Computed values

Q: What does MACE-MPA-0 (machine-learned potential) give for Y8GaSb3Te4 (space group R-3m) (remark: without LO-TO splitting)?
A: The highest phonon wavenumber at q = 0 (without LO–TO splitting) is 164 cm^-1.

Q: What does r2SCAN give for cubic Li3SO4F (space group P-43m, cubic)?
A: The electron band mass is 0.70 m0.

Task: estimate the LDA result for Ga5Al3TeSe7 (space group P3m1) (-0.75% biaxial strain in the (0001) plane) (remark: doubtful).
Answer: electron band mass 0.15 m0

Q: What does PBEsol give for monoclinic PdCo2Sn4 (space group C2/m, monoclinic) (biaxial ε∥ = -0.8%, (100) plane)?
A: The density of electronic states g(E) within roughly 0.2 eV on either side of the Fermi level is 0.641 states/eV per atom, the strain energy per atom is 1.431 meV atom⁻¹ and the direction-averaged in-plane stress σip (positive for tension) is -1.681 GPa.

Task: estimate the r2SCAN result for tetragonal MgRu2CoC (space group P4/mmm, tetragonal).
Answer: formation energy from the elements 0.05 eV atom⁻¹

Q: What does HSE06 give for Mg2Zn2S2TeSe (space group Pm) (on the lattice of Mg2Cd2S2TeSe)?
A: The calculated direct band gap is 1.868 eV and the median energy of optical excitations is 6.465 eV.

Task: estimate the PBEsol+DMFT result for trigonal ScTaNb (space group P3m1, trigonal).
Answer: calculated energy band gap 0.00 eV

Q: What does EAM (force field) give for monoclinic Fe2Co5Ni5 (space group C2/m, monoclinic)?
A: The arithmetic mean of the Voigt and Reuss shear moduli is 64.76 GPa, the Young's modulus E in the Hill approximation is 172.1 GPa, the Hill-averaged Poisson ratio is 0.329, the longitudinal acoustic velocity (polycrystalline average) is 5.393 km/s, the shear sound speed (polycrystalline) is 2.725 km/s and the Debye temperature from elastic wave velocities is 407.7 K.

Q: What does HSE06 give for Ga3AlSbAs3 (space group P3m1)?
A: The calculated energy band gap is 0.31 eV.

Q: What does DD-r2SCANH give for triclinic C8H12N4 (space group P-1, triclinic) (at a pressure of 2 GPa)?
A: The calculated direct band gap is 7.031 eV.

Task: estimate the r2SCAN result for tetragonal Nb4Si3 (space group I4/mmm, tetragonal).
Answer: volume 16.0 Å^3/atom

Task: estimate the HSE06 result for rhombohedral MgTi3Ru4 (space group R-3m, rhombohedral).
Answer: calculated energy band gap 0.00 eV

Q: What does rev-vdW-DF2 give for rhombohedral CS14 (space group R-3m, rhombohedral)?
A: The calculated direct band gap is 2.362 eV.

Task: estimate the HSE06 result for tetragonal Na3MoO4 (space group I-42m, tetragonal) (at the lattice parameters of Na3CrO4).
Answer: calculated energy band gap 1.78 eV

Q: What does PBEsol give for orthorhombic Cs6O2ClBr (space group Cmmm, orthorhombic)?
A: The calculated direct band gap is 0.704 eV.

Task: estimate the HSE06 result for trigonal SrY2S3 (space group P-3m1, trigonal) (initial space group P-3m1, form 2) (remark: doubtful: it includes the strain energy of another functional's geometry).
Answer: energy relative to the P-3m1 (form 1) phase -8.680 meV atom⁻¹

Q: What does r2SCAN give for orthorhombic RuCo2IrRh2Al6 (space group Fmm2, orthorhombic)?
A: The volume is 12.6 Å^3/atom.

Task: estimate the r2SCAN result for Ti2Pd2Co2ZnAl (space group P-4m2).
Answer: formation energy from the elements -0.49 eV atom⁻¹

Task: estimate the OFR2 result for tetragonal YCo2P2 (space group P4/nmm, tetragonal) (at the lattice parameters of YRh2P2).
Answer: net magnetization 0.16 μ_B/atom

Q: What does PBEsol give for monoclinic Cu2SiS3 (space group Cc) (+3% biaxial strain in the (001) plane)?
A: The volume is 17.7 Å^3/atom.

Task: estimate the HSE06 result for tetragonal La4Tl2O (space group I4/mmm, tetragonal).
Answer: bulk elastic modulus 59 GPa

Q: What does Stillinger-Weber (force field) give for Cd5S2SeTe2 (space group Cm)?
A: The bulk elastic modulus is 50 GPa.

Q: What does LDA give for tetragonal Ru3Co2 (space group I4/mmm, tetragonal) (ε_[001] = -2.4%, uniaxial) (remark: doubtful)?
A: The net magnetization is 0.39 μ_B/atom.

Q: What does LDA give for tetragonal LaMnAl6 (space group P4/mmm, tetragonal) (NM calculation)?
A: The density of electronic states g(E) within roughly 0.4 eV on either side of the Fermi level is 0.774 states/eV per atom and the total energy relative to the ferromagnetically initialized calculation is 64.03 meV per Mn atom.